DFT results

Y2TaSbO8 [P2]
functional: MACE-MPA-0+D3(BJ) (machine-learned potential)
polycrystalline transverse sound velocity: 3.143 km/s
θ_D^el: 447.8 K